Simulation summary

orthorhombic Co3Ni [#59] by rev-vdW-DF2 -> density of states within about 0.2 eV of the Fermi energy 0.722 states/eV per atom, spin polarization near the Fermi level -56.38 %, maximum atom-resolved spin moment 1.606 Bohr magnetons
Rb4K8SbAsBi2 [Imm2] by HSE06 -> average distance from As to its 11 nearest neighbors 3.791 Å